Simulation summary

V3Cu2 in No. 139 by hybrid DFT (HSE06) → near-Fermi-level density of states (DOS, window half-width ≈ 0.2 eV) 0.510 states/eV per atom
Mg2In in I4/mmm by rev-vdW-DF2 → atomic volume 23.0 Å3/atom
HfTa2W3 in No. 38 by DFT (r2SCAN) → intrinsic resistivity at 300 K 15.5 micro-ohm cm
Sn2S3Se in No. 2 by rVV10 → atomic volume 25.0 Å3/atom
In3Al2As5 in No. 119 by DFT (r2SCAN) → bulk modulus 65 GPa
In3B2AsSb4 in No. 160 by DFT (r2SCAN) → E_f 0.20 eV per atom
Ca2LaInO in No. 123 by hybrid DFT (HSE06) → atomic volume 24.4 Å3/atom
Mg2Cd3SeTe4 in R3m, +1.6% biaxial strain in the (10-10) plane by DFT (r2SCAN) (remark: without LO-TO splitting) → ω_max(Γ) 294 cm⁻¹
TiRuWN3 in No. 174 by DFT (LDA) → near-Fermi-level density of states (DOS, window half-width ≈ 0.2 eV) 0.458 states/eV per atom
Ga3BP4 in No. 25 by hybrid DFT (HSE06) → electron effective mass 0.44 mₑ
HfW2ZrSi4 in No. 6 by r2SCAN+SOC → E_f -0.43 eV per atom
ruthenium monoboride in No. 187 by optB88-vdW → near-Fermi-level density of states (DOS, window half-width ≈ 0.2 eV) 0.293 states/eV per atom, Fermi-surface average of vF 6.361 10⁵ m/s
CaHfCu2 in No. 123 by DFT-PBEsol → atomic volume 18.7 Å3/atom
rock-salt thallium bromide in No. 225 by DD-r2SCANH → calculated lowest direct bandgap 3.590 eV; vs expt.: TlBr (Pm-3m): smallest direct gap = 3.02 eV
In5PAs4 in No. 119 by HSEsol → calculated Eg 0.41 eV
K3Ag3Sb2 in R-3m by PET-OMat-S (machine-learned potential) (remark: without LO-TO splitting) → ω_max(Γ) 187 cm⁻¹